| compound | symmetry | system | theory | remark | result |
|---|---|---|---|---|---|
| gas-phase dissociative electron attachment e⁻ + TeMeBr → TeBr⁻ + CH3 | - | - | CCSD(T)//ωB97X-D3(BJ) | not checked against measurements | thermochemical threshold at 0 K -0.18 eV |
| dissociation of adsorbed CH2COH into adsorbed CH2CO and H on Ir(111) | - | - | rev-vdW-DF2 | - | O–H distance in the transition state, breaking bond 1.37 angstrom; magnitude of the TS imaginary frequency with the slab atoms held fixed 1231 cm-1; net Bader charge of the adsorbate at the transition state -0.08 e; zero-point energy correction to the forward activation energy -0.19 eV |
| α-quartz GeO2 | P3121 | Cu migration by the interstitial mechanism, path: the lowest for long-range travel along one line, charge +1 | DFT-PBEsol | not checked against measurements | activation barrier for hopping 0.23 eV; migration volume (positive if pressure raises the barrier) 2.3 Å³; dE_m/dε for in-plane biaxial strain, (001) plane (ε > 0 in tension) -13 meV/%; lower limit over orientations of the slope of hopping barrier versus tensile strain, uniaxial loading along [100] -19 meV/%; upper limit over orientations of the slope of hopping barrier versus tensile strain, uniaxial loading along [100] 8 meV/% |
| Ru(CH2CCH2) adsorbed on Ru(0001) | - | - | rev-vdW-DF2 | - | shortest bond from adsorbate Ru to surface Ru 2.35 angstrom; shortest adsorbate-to-substrate C–Ru bond distance 2.18 angstrom; r_max(C–H), adsorbate-internal bonds 1.15 angstrom; Ru-C bond length of the adsorbed species 2.03 angstrom; maximum C–C bond distance in the adsorbate 1.46 angstrom |
| Ge_Ni defect 1.4 Å beneath the Al-terminated (100) surface of NiAl | - | - | RPBE on rescaled rev-vdW-DF2 geometries | the same calculation in rev-vdW-DF2 missed its lab check on pure metals; the clean slab may be magnetic; metastable, as the impurity lies over 1 eV lower away from the site | E_sub (Ge from Ge(s), Ni to FM Ni(s)) 2.20 eV |
| gallium zinc oxide (amorphous, 1 Ga per 1 Zn) | - | 36 Ga atoms, defect-free, quenched sample 1 | DFT-r2SCAN | not checked against measurements; a learned potential made the glass | initial-state σ(ΔEB) of Ga 1s across atoms 0.25 eV; lowest Ga 1s core-electron binding energy (CEBE) shift from the site average in the initial-state picture -0.53 eV; highest initial-state Ga 1s binding energy minus the mean for the same atoms 0.57 eV |
| dissociation of cyclo[CH(SiI3)CHCHCHCH]* into cyclo[CH(SiI2)CHCHCHCH]* and I* on the Si-terminated PtSi(011) surface (axes b < a < c) | - | - | rev-vdW-DF2 | this method missed its lab check | activation energy from the adsorbed reactant 0.56 eV; transition-state level on the energy profile, with the gas-phase reactant as zero -1.78 eV |
| 4H-carborundum | P63mc | interstitial nitrogen atom (N_i), 4H polytype, charge +2, spin 1/2, about Cs symmetry, nucleus: Si with 4 C at 1.84 to 1.90 Å, 2.67 Å from the atom with the most spin | DFT-HSE06 | the isotropic part lacks core polarization | ²⁹Si principal hyperfine coupling constant (smallest in magnitude) -18.2 MHz; intermediate-magnitude principal value of the ²⁹Si hyperfine tensor -19.1 MHz; ²⁹Si principal hyperfine coupling constant of largest magnitude -59.4 MHz |
| interstitial H near the interface of amorphous Al2O3 on β-Ga2O3(-201) | - | 1.1 Å into the amorphous Al2O3 from interface 2, bonded to 1 O at charge +1, bonded to 1 Ga at charge -1 | HISS | one site in one model; the H stays a proton, with its electrons on the stack's own atoms; the same calculation in HSE06 missed its lab check | disproportionation energy U_eff for 2 D^q → D^(q+1) + D^(q−1), q = 0 -2.67 eV |
| gas-phase reaction Bi(OEt)3 → Bi(OH)(OEt)2 + C2H4 | - | - | r²SCAN-D4//PBE0-D3(BJ) | not checked against measurements | single-step enthalpy barrier at 298 K 231.5 kJ mol⁻¹ |
| a-CaMgSi2O6 | - | reaction Ca-O + H2O → Ca-OH + H-O of one molecule with one Ca-O bond, at one 2.27 Å bond picked as typical, with the attacked Ca bonded to 6 O, and the leaving O to 1 Si and 2 Ca at angles of 117° and 135° to the bond | PBE0-D3(BJ) on r²SCAN+rVV10 geometries | barely checked against measurements; a learned potential made the glass; other bonds change too; probably about 0.2 eV too low, to judge by coupled cluster on molecules; the search is unsure in glasses with a metal; the attacked bond doesn't fully break | transition-state energy relative to the gas-phase molecule and pristine glass 1.26 eV |
| Mo(N(CH3)2) fragment adsorbed on the (110) surface of molybdenum | - | - | rev-vdW-DF2 | - | sum of net atomic Bader charges over the adsorbate -0.27 e; ΔΦ (after minus before adsorption) at one adsorbate per 1.12 nm² -0.71 eV; highest adsorbate normal-mode frequency (harmonic approximation) 2977 cm-1 |